First-principles data

Calculations on R3m GeTe(11-20)/Fd-3m C(110) with r2SCAN+rVV10 yield a smallest cross-interface atomic separation of 2.05 Å.
Calculations on R-3m PdCoO2(0001) on C2/m As2Te3(100) with r2SCAN+rVV10 yield a smallest cross-interface atomic separation of 2.33 Å and an interface dipole potential of 0.02 eV.